Calculations on YSc3AlN5 (space group Cm) with DFT-PBEsol (remark: doubtful: the gap is so narrow that the bands may be inverted) yield a CBM effective mass of 0.25 m0. With DFT-PBEsol, we obtain for B4N3P (space group Cm) a CBM effective mass of 0.35 m0. With DFT (r2SCAN), we obtain for Ag4SeSO8 (space group F222) a CBM effective mass of 0.42 m0. Calculations on ordered Sn0.5Ge0.5SSe (space group Pm) with PBE+D3(BJ) (remark: doubtful: the gap is so narrow that the bands may be inverted) yield a CBM effective mass of 0.41 m0. Calculations on Li2ScInO4 (space group I-4m2) with DFT (r2SCAN) yield a CBM effective mass of 0.43 m0. With DFT-PBEsol, we obtain for TiSiN2O (space group Cm) a CBM effective mass of 1.80 m0. With DFT (LDA), we obtain for In2AlPAs2 (space group Cm) (remark: doubtful: the gap is so narrow that the bands may be inverted) a CBM effective mass of 0.03 m0. With DFT-PBEsol, we obtain for ordered KMg0.5Zn0.5F3 (space group Fm-3m) a CBM effective mass of 0.52 m0. Calculations on ordered YInAl0.5Ga1.5O6 (space group R3) with DFT (r2SCAN) yield a CBM effective mass of 0.32 m0. Calculations on Al6AsPN4 (space group Cm) with BLYP yield a CBM effective mass of 0.38 m0. Calculations on TiGe3N4O2 (space group P1) with DFT-PBEsol (remark: doubtful) yield a CBM effective mass of 3.62 m0. With optB88-vdW, we obtain for a sheet of CdH2O2 (space group P-3m1) (1 layer) a CBM effective mass of 0.41 m0.